Simulation summary

SiH$_{3}$N(CH$_{3}$)$_{2}$* ⟶ N(CH$_{3}$)$_{2}$* + SiH$_{3}$* on Co/Si-terminated CoSi(100) with a CH$_{2}$CHCH$_{2}$ areal density of 3.4 per nm², supercell area of 1.17 nm² by harmonic transition-state theory on optB88-vdW//rev-vdW-DF2 (remark: the same calculation in rev-vdW-DF2 missed its lab check on clean surfaces' barriers; an adsorbed state may be short-lived; it may split as it lands; the layer rearranges into a higher form than its reference, and a lower one may exist; only an estimate, as no saddle converged; may be too fast, as any rise to the separated fragments isn't counted) => log10 of the forward rate constant in s⁻¹ (200 °C) -4.1, log10 of the forward rate constant in s⁻¹ (300 °C) -1.3, log10 of the forward rate constant in s⁻¹ (400 °C) 0.7
titanium trialuminide (I4/mmm), free-standing 2.97 nm thick (112) film, D0₂₂ structure, 13 atomic layers by r2SCAN meta-GGA (remark: magnetic here, unlike the bulk, perhaps spuriously) => relaxed interlayer spacing (layers 1 and 2 from the top) 2.281 Å, relaxed interlayer spacing (layers 2 and 3 from the top) 2.294 Å, relaxed interlayer spacing (layers 3 and 4 from the top) 2.284 Å